Simulation summary

With r²SCAN ΔSCF, we obtain for Rh on the Ga site in hexagonal GaN (charge +2, atom: Rh with 4 N at 1.92 to 1.95 Å, part of the defect) (remark: such values missed their lab check, which had only other elements) an initial-state component of the Rh 3d XPS chemical shift, referenced to the rhodium interstitial in the -1 charge state of 6.32 eV.